Calculations on WAu₃SbTe₃ (R3m) with r2SCAN+rVV10 yield a volume per atom of 29 Å^3/atom.